Q: What does r2SCAN give for ScPt2Ga2 in P21/m?
A: The density of electronic states at ε_F is 0.32 per eV per atom.

Task: estimate the r2SCAN result for CrMn4Ru in C2.
Answer: electric field gradient V_zz at Cr -1.07 ×10²¹ V/m², EFG asymmetry (Cr) 0.24, Cr quadrupolar coupling constant C_Q (absolute value) 3.90 MHz, highest nuclear quadrupole resonance frequency of chromium 1.97 MHz, electric field gradient V_zz at Ru 3.73 ×10²¹ V/m² and EFG asymmetry (Ru) 0.50

Task: estimate the r2SCAN result for ZnAu2Nb in #123.
Answer: Au–Zn nearest-neighbor distance 2.74 Å and Nb–Au nearest-neighbor distance 2.90 Å

Task: estimate the r2SCAN result for Y2LaCaS4 in #10.
Answer: Y–S nearest-neighbor distance 2.75 Å, Ca–S nearest-neighbor distance 2.84 Å and La–S nearest-neighbor distance 2.90 Å

Q: What does r²SCAN+U give for SrCo2P2O8 in #2?
A: The mean Bader basin volume V_Bader of Sr is 17.1 Å³, the mean Bader basin volume V_Bader of Co is 11.5 Å³, the mean Bader basin volume V_Bader of P is 2.8 Å³ and the mean Bader basin volume V_Bader of O is 16.1 Å³.

Q: What does r2SCAN give for Ga2FeSc8 in #12?
A: The density of electronic states at ε_F is 0.64 per eV per atom.

Task: estimate the r²SCAN shifted to the HSE06 gap result for TlSCN in Pbcm.
Answer: RI at 589 nm (along a) 2.39, refractive index at 589 nm for light polarized along b 2.44 and refractive index along the c axis at 589 nm 2.09

Q: What does r2SCAN give for AgCu3Ba4 in #25?
A: The density of electronic states at ε_F is 0.74 per eV per atom.

Q: What does r2SCAN give for Sn4Pt2Ca in #62?
A: The maximum ρλ over the transport axes is 30.4 ×10⁻¹⁶ Ω m².

Task: estimate the r2SCAN result for PdTaP2 in #62.
Answer: unscreened Drude plasma frequency ħω_p 3.02 eV, minimum unscreened ħω_p over polarizations 2.42 eV, ħω of the lowest plasmon 20.72 eV, solar absorptance at zero transmittance 46 %, T_lum (film thickness 10 nm) 25 % and spectral extent of optical hyperbolicity 0.00 eV

Task: estimate the HSE06 result for InSr5Se6 in #12.
Answer: theoretical band gap E_g 0.63 eV

Task: estimate the r2SCAN result for CaLi2GeO4 in #121.
Answer: B/G 1.82, longitudinal sound velocity 6.65 km s⁻¹, transverse acoustic velocity 3.75 km s⁻¹, average sound velocity 4.17 km s⁻¹, Debye characteristic temperature 561 K and κ_L,min 1.6 W/(m·K)